Formula, Space group, System, Method, Remark, Result
ZrTi2SnO8, #44, -, MS2, doubtful: it includes the strain energy of another functional's geometry, ΔE_f -2.85 eV/atom
tetragonal PbTiO3, -, uniaxially strained by -0.8% along [110], r2SCAN meta-GGA, -, hole effective mass (harmonic mean over directions) 0.525 m₀; E_strained − E_unstrained 0.247 meV per atom; σ_uniaxial (tensile > 0) -1.068 GPa
Al2NP, #156, +2% biaxial (0001) strain at constant perpendicular cell length, PBEsol+D3(BJ), -, lowest zone-center optical phonon frequency (negative if imaginary) 142.2 1/cm
Mn2AlB2 MAB phase, -, "AFM, alternating (100) planes", DFT (PBE), -, magnetization M 0.00 μB/atom
AgGaSSe, #7, P1 atomic arrangement with 50% mixed pairs, PET-OMAD-S (machine-learned potential), -, compression modulus 60 GPa
Ni2ZrO4, #15, -, PBE+U, -, ΔE_f -2.27 eV/atom
ordered Ge0.5Si0.5O2, #5, uniaxially strained by +4.5% along [001], DFT (PBEsol), -, CBM effective mass 0.61 m₀
ZrSiO4, #5, -, PBE+U, doubtful, CBM effective mass 4.96 m₀
BiSb, R3m, -, HSE03, doubtful: the gap is so narrow that the bands may be crossed or inverted, computed band-gap energy 0.10 eV
WTa, #11, -, DFT (PBEsol), -, volume per atom 16.5 Å³/atom
TiIr3O8, #65, uniaxially strained by -2% along [001], DFT (PBEsol), -, volume per atom 10.6 Å³/atom
ordered Ta1.5Nb0.5S5, #25, -, r2SCAN meta-GGA, -, ΔE_f -0.75 eV/atom